Formula; System; Theory; Remark; Result
clean Ru(0001) surface; "reaction [C2H3O2]* + Ru(C6H6)(chd) → [C2H3O2]Ru(C6H6)* + chd (Ru(C6H6)(chd) = (benzene)(1,3-cyclohexadiene)ruthenium) at a full inhibitor layer of acetic acid (bound by AcOH → C2H3O2* + ½ H2; 7.6 per nm²), lateral cell area: 1.57 nm²"; rev-vdW-DF2//r2SCAN+rVV10; "not checked against measurements; from a constrained structure, not a true saddle; the true top may be higher"; "ΔE‡ relative to the separated reactants 2.86 eV; reaction barrier from the adsorbed state 3.21 eV"
OH-terminated amorphous SiO₂ (4.1 OH nm⁻²); "reaction [C4H9O3P]H* + RuCp2 → [C4H9O3P]Ru(C5H5)* + CpH (RuCp2 = bis(cyclopentadienyl)ruthenium) at a full inhibitor layer of butylphosphonic acid (bound by BuPO3H2 + OH* → PC4H10O3* + H2O; 3.4 per nm²), lateral cell area: 1.45 nm²"; rev-vdW-DF2//r2SCAN+rVV10; "not checked against measurements; one patch of a glass that a learned potential made; the slab has a lower form"; "ΔE‡ relative to the separated reactants 1.99 eV; reaction barrier from the adsorbed state 2.72 eV; adsorbed-product state energy with respect to the isolated reactants 0.79 eV; ΔE_rxn (separated reactants → separated products) 1.73 eV"
clean Mo(110) surface; "reaction Ru(EtCp)2 → C14H17Ru* + H* (by C-H scission; Ru(EtCp)2 = bis(ethylcyclopentadienyl)ruthenium) at a full inhibitor layer of aniline (bound by aniline → C6H6N* + ½ H2; 2.6 per nm²), lateral cell area: 1.54 nm²"; rev-vdW-DF2//r2SCAN+rVV10; "not checked against measurements; an unconfirmed saddle"; "ΔE‡ relative to the separated reactants 1.91 eV; reaction barrier from the adsorbed state 2.60 eV; ΔE_TS, inhibited minus uninhibited surface, each at its best site 4.61 eV"
NH₂/NH-terminated amorphous Si₃N₄ (4.3 NH₂/nm², 4.3 NH/nm²); "reaction N-H* + MoCl5 → N-MoCl4* + HCl at a full inhibitor layer of pivalic acid (bound by tBuCOOH + NH2* → C5H9O2* + NH3; 3.4 per nm²), less one molecule per cell,, lateral cell area: 1.16 nm²"; HSE06-D3(BJ)//r2SCAN+rVV10; "not checked against measurements; from a constrained structure, not a true saddle; its edge-sharing tetrahedra may be unusually reactive; one patch of a glass that a learned potential made; the slab has a lower form; the true top may be higher"; "ΔE‡ relative to the separated reactants -0.89 eV; reaction barrier from the adsorbed state 0.31 eV; ΔE_TS, inhibited minus uninhibited surface, each at its best site 0.38 eV"
hydrogenated amorphous silicon carbon nitride (SiCN:H) with 21 at.% H (model composition Si₄₆N₃₂C₂₆H₂₈); reaction Si-H + HF → Si-F + H2 of one molecule with one Si-H bond, at one 1.49 Å bond picked as typical, with the attacked Si bonded to H at 1.49, N at 1.81, C at 1.94 and C at 2.13 Å, and the leaving H to 1 Si; PBE0-D3(BJ) on r2SCAN+rVV10 geometries; "barely checked against measurements; the glass is a bond-switching model; this glass's gap and easiest reactions may be those of defects; probably about 0.2 eV too low, to judge by coupled cluster on molecules"; "E(TS) − E(free molecule) − E(empty glass) 1.14 eV; energy barrier relative to the most stable pre-reaction complex at the bond 2.09 eV"
clean (100) surface of TiN; "reaction Ru(dmbd)(CO)3 → Ru(CO)3* + dmbd* (Ru(dmbd)(CO)3 = tricarbonyl(2,3-dimethylbutadiene)ruthenium) at a full inhibitor layer of butanal (bound by butanal → C4H7O* + ½ H2; 5.6 per nm²), less one molecule per cell,, lateral cell area: 1.78 nm²"; rev-vdW-DF2//r2SCAN+rVV10; "not checked against measurements; from a constrained structure, not a true saddle; the inhibitors move aside, over an unknown barrier"; "ΔE‡ relative to the separated reactants 3.92 eV; ΔE_TS, inhibited minus uninhibited surface, each at its best site 4.41 eV"
HfSiO₄ glass; reaction Hf-O + NH3 → Hf-NH2 + H-O of one molecule with one Hf-O bond, one typical bond, r = 2.16 Å, θ(Hf–O–Hf) = 90°/147° to it, nearest neighbors of attacked Hf: 7 O, of leaving O: 3 Hf; rev-vdW-DF2 on r2SCAN+rVV10 geometries; "barely checked against measurements; a learned potential made the glass; other bonds change too; probably about 0.2 eV too low, to judge by coupled cluster on molecules; the search is unsure in glasses with a metal; the attacked bond doesn't fully break"; E(TS) − E(free molecule) − E(empty glass) 1.30 eV
OH-terminated amorphous Al₂O₃ (7.2 OH nm⁻²); "reaction O-H* + MoO2Cl2 → O-MoO2Cl* + HCl at a full inhibitor layer of hexanethiol (bound by HexSH + OH* → C6H13S* + H2O; 4.5 per nm²), less one molecule per cell,, lateral cell area: 1.11 nm²"; r2SCAN+rVV10; "not checked against measurements; from a constrained structure, not a true saddle; one patch of a glass that a learned potential made; the slab has a lower form"; "ΔE‡ relative to the separated reactants 0.32 eV; reaction barrier from the adsorbed state 0.87 eV"
BPSG dielectric containing three boron and two phosphorus atoms per 14 silicon atoms (represented by Si₂₈B₆P₄O₇₅); reaction Si-O + H2 → Si-H + H-O of one molecule with one Si-O bond, one bond selected for low E_TS, r = 1.61 Å, CN(attacked Si) = 4 O, CN(leaving O) = 2 Si, θ(Si–O–Si) = 149°; r2SCAN+rVV10; "barely checked against measurements; the glass is a bond-switching model; other bonds change too; probably about 0.2 eV too low, to judge by coupled cluster on molecules"; "E(TS) − E(free molecule) − E(empty glass) 1.73 eV; energy barrier relative to the most stable pre-reaction complex at the bond 1.61 eV"
OH-covered Cu₂O(100) (5.6 bridging OH per nm²), a model for native Cu oxide; "reaction O-H* + MoCl5 → O-MoCl4* + HCl at a full inhibitor layer of ethanol (bound by EtOH + OH* → C2H5O* + H2O; 5.6 per nm²), less one molecule per cell,, lateral cell area: 1.43 nm²"; optB88-vdW//r2SCAN+rVV10; "not checked against measurements; an unconfirmed saddle"; "ΔE‡ relative to the separated reactants -0.63 eV; reaction barrier from the adsorbed state 0.79 eV; ΔE_TS, inhibited minus uninhibited surface, each at its best site 1.10 eV"
hydroxylated monoclinic ZrO₂(-111) with 4.5 bridging OH nm⁻²; "reaction [C5H7O2]* + MoO2Cl2 → Cl* + [C5H7O2]MoO2Cl* at a full inhibitor layer of acetylacetone (enol) (bound by Hacac + OH* → C5H7O2* + H2O; 3.0 per nm²), less one molecule per cell,, lateral cell area: 1.33 nm²"; HSE06-D3(BJ)//r2SCAN+rVV10; "not checked against measurements; the reference layer relaxed to a lower form"; "ΔE‡ relative to the separated reactants -0.47 eV; reaction barrier from the adsorbed state 1.19 eV; adsorbed-product state energy with respect to the isolated reactants -0.77 eV"
OH-terminated amorphous TiO₂ (4.1 OH nm⁻²); "reaction O-H* + MoO2Cl2 → O-MoO2Cl* + HCl at a full inhibitor layer of acetic acid (bound by AcOH + OH* → C2H3O2* + H2O; 4.1 per nm²), less one molecule per cell,, lateral cell area: 1.46 nm²"; ωB97M-V//r2SCAN+rVV10; "not checked against measurements; one patch of a glass that a learned potential made"; "ΔE‡ relative to the separated reactants -0.14 eV; reaction barrier from the adsorbed state 0.84 eV; ΔE_TS, inhibited minus uninhibited surface, each at its best site 0.64 eV; adsorbed-product state energy with respect to the isolated reactants -0.68 eV; ΔE_rxn (separated reactants → separated products) -0.44 eV"